First-principles data

LiScCl4, two-dimensional (2D) nanosheet / PBE / VBM depth below vacuum: 7.88 eV